Calculated properties

- delafossite PdCoO2 (R-3m): DFT-PBE density of electronic states g(E) within roughly 0.4 eV on either side of the Fermi level 0.282 states/eV per atom
- AlCu (P4/mmm): DFT-PBE density of electronic states g(E) within roughly 0.4 eV on either side of the Fermi level 0.292 states/eV per atom
- C14 SrMg2 (P63/mmc), Hf replacing Sr, 1 in 12: DFT-PBE density of electronic states g(E) within roughly 0.4 eV on either side of the Fermi level 0.771 states/eV per atom
- MgTi2O4 (I41/amd), neutral Mg monovacancy, 28-atom cell: DFT-r2SCAN density of electronic states g(E) within roughly 0.4 eV on either side of the Fermi level 0.491 states/eV per atom
- Cu3Ge (P-6m2): DFT-PBEsol (remark: doubtful) density of electronic states g(E) within roughly 0.4 eV on either side of the Fermi level 0.277 states/eV per atom
- BaAl4 (I4/mmm), neutral Al monovacancy (4-fold site), under +1.5% of biaxial strain in the (001) plane, 25-atom cell: SCAN density of electronic states g(E) within roughly 0.4 eV on either side of the Fermi level 0.296 states/eV per atom
- Ta2CuS4 (P3m1), Se replacing S (site 3 of 4), 1 in 16: DFT-PBEsol (remark: doubtful) density of electronic states g(E) within roughly 0.4 eV on either side of the Fermi level 0.339 states/eV per atom
- Sc3InAl2Sb6 (P4mm), neutral Al monovacancy (site 1 of 2), 48-atom cell: DFT-r2SCAN density of electronic states g(E) within roughly 0.4 eV on either side of the Fermi level 0.394 states/eV per atom
- In (R-3m), neutral native In interstitial, 27-atom cell: DFT-PBEsol (remark: doubtful: the cell, or its vacuum, may be too small for this result) density of electronic states g(E) within roughly 0.4 eV on either side of the Fermi level 0.468 states/eV per atom
- Ba2HfTaO6 (P4/mmm), N replacing O (next to 2 Ta), 3.33% N: DFT-PBE density of electronic states g(E) within roughly 0.4 eV on either side of the Fermi level 0.170 states/eV per atom
- NbAs2 (I4/mmm), neutral As antisite on the Nb site, 27-atom cell: DFT (LDA) density of electronic states g(E) within roughly 0.4 eV on either side of the Fermi level 0.445 states/eV per atom
- IrPt4 (I4/m), Ga replacing Pt, 25% Ga: rev-vdW-DF2 density of electronic states g(E) within roughly 0.4 eV on either side of the Fermi level 0.966 states/eV per atom
- VNbO4 (Imm2), neutral native O interstitial, 24-atom cell: DFT (LDA) density of electronic states g(E) within roughly 0.4 eV on either side of the Fermi level 0.381 states/eV per atom, spin polarization near EF 63.98 %, net spin magnetic moment per cell 5.659 Bohr magnetons, maximum spin magnetic moment on a single atom 1.276 Bohr magnetons
- WTiSe2Te2 (P-6m2), P replacing Se, 25% P: rev-vdW-DF2 density of electronic states g(E) within roughly 0.4 eV on either side of the Fermi level 0.668 states/eV per atom
- HfTa2C3 (P-3m1), neutral C vacancy (next to 6 Ta), 24-atom cell: DFT-PBEsol density of electronic states g(E) within roughly 0.4 eV on either side of the Fermi level 0.286 states/eV per atom
- Si2CGe (R3m): DFT (LDA) density of electronic states g(E) within roughly 0.4 eV on either side of the Fermi level 0.200 states/eV per atom
- TaMoS2Se2 (P3m1), Cl replacing S (next to 3 Mo), under -1.5% of biaxial strain in the (0001) plane, 12.5% Cl: optB86b-vdW (remark: doubtful: the average over energy may be far from the value at the Fermi level itself, and can even change the other way) density of electronic states g(E) within roughly 0.4 eV on either side of the Fermi level 0.441 states/eV per atom
- CSi4 (C2/m), neutral C antisite on the Si site (site 2 of 4), 30-atom cell: DFT-r2SCAN density of electronic states g(E) within roughly 0.4 eV on either side of the Fermi level 0.064 states/eV per atom
- Ti2TaVGe4Si4 (C222): DFT-PBE density of electronic states g(E) within roughly 0.4 eV on either side of the Fermi level 0.350 states/eV per atom, mixing energy relative to TiTaGe2Si2 and TiVGe2Si2 in the F222 structure 1.545 meV per atom
- FeB-type TiSi, Bi replacing Si, 1 in 16: RPBE density of electronic states g(E) within roughly 0.4 eV on either side of the Fermi level 0.453 states/eV per atom
- TiNbRu4Al2 (R-3m), neutral Ti monovacancy, 32-atom cell: DFT-r2SCAN (remark: doubtful) density of electronic states g(E) within roughly 0.4 eV on either side of the Fermi level 0.556 states/eV per atom
- RuPd2NiGe2 (P-4m2), Mn replacing Ru, 1 in 4: DFT-r2SCAN density of electronic states g(E) within roughly 0.4 eV on either side of the Fermi level 0.497 states/eV per atom, spin polarization near EF -13.83 %, net spin magnetic moment per cell 4.649 Bohr magnetons, maximum spin magnetic moment on a single atom 3.564 Bohr magnetons
- Ru2Al3 (I4/mmm), Zn substituting for Al (next to 9 Al and 5 Ru), 1 in 15: optB88-vdW density of electronic states g(E) within roughly 0.4 eV on either side of the Fermi level 0.348 states/eV per atom
- rutile-type RuO2, neutral Ru monovacancy, 24-atom cell: DFT-PBE density of electronic states g(E) within roughly 0.4 eV on either side of the Fermi level 0.535 states/eV per atom